Computed values

At the r²SCAN+D4 level, Rb4Br3Cl (Im-3m) shows a hole mass (harmonic mean over directions) of 1.169 m_e, a shear modulus (Hill average) of 11.06 GPa, a Young's modulus (Hill average) of 27.70 GPa, an elastic constant C11 of 40.05 GPa and an elastic constant C12 of 7.86 GPa.
At the GGA-PBE level, SnSiO<sub>4</sub> (P2<sub>1</sub>, #4) (remark: doubtful) shows a hole mass (harmonic mean over directions) of 5.385 m_e.
According to DFT-LDA, scandium aluminum nitride (ScAl<sub>5</sub>N<sub>6</sub>) (P3m1, #156) (remark: doubtful) has a hole mass (harmonic mean over directions) of 1.385 m_e.
According to GGA-PBEsol, fluorite ZrO<sub>2</sub> (at 7.5 GPa) has a hole mass (harmonic mean over directions) of 0.700 m_e.
At the optB88-vdW level, Zr<sub>2</sub>HfSiO<sub>8</sub> (Cmmm, #65) (on the lattice of Zr2TiSiO8) shows a hole mass (harmonic mean over directions) of 2.087 m_e.
According to r²SCAN+D3(BJ), Al5P2As3 (Imm2) has a hole mass (harmonic mean over directions) of 0.355 m_e.
According to optB86b-vdW, GaBAsSb (R3m, #160) has a hole mass (harmonic mean over directions) of 0.136 m_e.
At the DFT-LDA level, MgGeO<sub>3</sub> (R-3, #148) (on the lattice of MgSiO3) shows a hole mass (harmonic mean over directions) of 1.450 m_e.
At the GGA-PBEsol level, zincblende AlN (remark: doubtful) shows a hole mass (harmonic mean over directions) of 0.646 m_e.
At the optB88-vdW level, TaVO5 (P21/m) (+3.6% shear strain between [100] and [010]) (remark: doubtful: the cells may differ in a second way, such as a distortion that only some of them made, so their differences needn't come from the stated change) shows a hole mass (harmonic mean over directions) of 2.531 m_e.
According to SCAN, HfGeTi<sub>2</sub>O<sub>8</sub> (Pmm2, #25) (-1% biaxial strain in the (001) plane) has a hole mass (harmonic mean over directions) of 2.192 m_e.
At the rev-vdW-DF2 level, WMo3Te8 (Pmm2) (-1% uniaxial strain along [001]) (remark: doubtful) shows a hole mass (harmonic mean over directions) of 0.663 m_e.
According to r²SCAN, strontium hafnium tin oxide (Sr<sub>3</sub>Hf<sub>2</sub>SnO<sub>9</sub>) (P4/mmm, #123) (at 7.5 GPa) has a hole mass (harmonic mean over directions) of 1.285 m_e.
At the GGA-PBE level, hafnium zirconium oxide (HfZr<sub>3</sub>O<sub>8</sub>) (P-4m2, #115) (+2.4% uniaxial strain along [110]) (remark: doubtful) shows a hole mass (harmonic mean over directions) of 1.523 m_e.
At the GGA-PBE level, tantalum niobium oxide (TaNbO<sub>5</sub>) (Pmm2, #25) shows a hole mass (harmonic mean over directions) of 2.094 m_e.
According to PBEsol+U, rhombohedral BiFeO<sub>3</sub> (R3c, #161) (at 20 GPa) (remark: doubtful) has a hole mass (harmonic mean over directions) of 1.589 m_e.
According to PBE+D3(BJ), Ga<sub>8</sub>Se<sub>7</sub>S (P3m1, #156) has a hole mass (harmonic mean over directions) of 0.230 m_e.
At the DFT-LDA level, cesium lithium vanadium sulfide (Cs<sub>2</sub>LiVS<sub>4</sub>) (Fddd, #70) (+2.4% uniaxial strain along [010], other dimensions held) shows a hole mass (harmonic mean over directions) of 1.938 m_e, an energy relative to the unstrained cell of 1.369 meV/atom and a uniaxial stress, positive in tension of 0.646 GPa.
According to GGA-PBE, potassium iron telluride (KFeTe<sub>2</sub>) (C2/c, #15) (remark: doubtful: the gap is so narrow that the bands may be inverted) has a hole mass (harmonic mean over directions) of 0.830 m_e.
At the DFT-LDA level, indium aluminum nitride (InAlN<sub>2</sub>) (Cm, #8) (+1.5% uniaxial strain along [100]) (remark: doubtful) shows a hole mass (harmonic mean over directions) of 0.504 m_e.
According to GGA-PBEsol, barium strontium zirconium oxide (BaSrZr<sub>2</sub>O<sub>6</sub>) (Pmm2, #25) (remark: doubtful) has a hole mass (harmonic mean over directions) of 1.275 m_e.
At the PBE+D3(BJ) level, InAlO3 (R32) (-2.25% biaxial strain in the (11-20) plane, other dimensions held) (remark: doubtful) shows a hole mass (harmonic mean over directions) of 1.299 m_e.
According to PBE+D3(BJ), cadmium mercury bromide (CdHgBr<sub>4</sub>) (C2/m, #12) has a hole mass (harmonic mean over directions) of 0.979 m_e, a shear modulus (Hill average) of 7.59 GPa, a Young's modulus (Hill average) of 20.13 GPa and a Poisson's ratio (Hill average) of 0.326.
At the PW91 level, PbGeSSe (Pmc2<sub>1</sub>, #26) (-1% biaxial strain in the (010) plane) shows a hole mass (harmonic mean over directions) of 0.387 m_e.